We ran r2SCAN on MnV₄S₈ [P6₃/mmc, #194] and found that its net moment is 0.00 μB per atom.